Simulation summary

When the barium arsenide BaAs (P$\bar{6}$2m) is calculated with r2SCAN, the magnetic moment is 0.0 μB per atom.
We ran r2SCAN on Cu2InGaSe4 (I-42m) and found that its magnetic moment is 0.0 μB per atom.
We ran r2SCAN on the titanium tantalum carbide TiTa$_{5}$C$_{5}$ (C2/m) and found that its magnetic moment is 0.0 μB per atom.
When Cu2ZnSnSe2S2 (Fmm2) is calculated with r2SCAN, the magnetic moment is 0.0 μB per atom.
When Al$_{2}$SeS$_{2}$ (I4$_{1}$md) is calculated with r2SCAN, the magnetic moment is 0.0 μB per atom.
We ran r2SCAN on delafossite CuScO2 (R-3m) and found that its magnetic moment is 0.0 μB per atom.
When the potassium cadmium antimonide KCdSb (P4/nmm) is calculated with r2SCAN+rVV10, the magnetic moment is 0.0 μB per atom.
When the calcium ruthenium iridium boride Ca$_{2}$Ru$_{3}$Ir$_{2}$B$_{4}$ (Fmmm) is calculated with r2SCAN, the magnetic moment is 0.0 μB per atom.
We ran r2SCAN on Ba2Tl3Sn (Cm) and found that its magnetic moment is 0.0 μB per atom.
When the strontium calcium phosphide SrCa$_{2}$P$_{2}$ (P$\bar{3}$m1) is calculated with HSE06, the magnetic moment is 0.0 μB per atom.
We ran r2SCAN on emplectite (BiCuS$_{2}$) and found that its magnetic moment is 0.0 μB per atom.
When SrZnBi2 (I4/mmm) is calculated with PBEsol, the magnetic moment is 0.0 μB per atom.